* GaN (wurtzite), Li content 12.5% and P content 12.5% of cation sites, stress-free, one quasi-random Ga36Li6P6N48 cell, single domain: r²SCAN+rVV10 (remark: not checked against measurements) elastic constant C$_{11}$ 290 GPa, elastic constant C$_{12}$ 107 GPa, elastic constant C$_{13}$ 81 GPa, elastic constant C$_{33}$ 305 GPa, elastic constant C$_{44}$ 81 GPa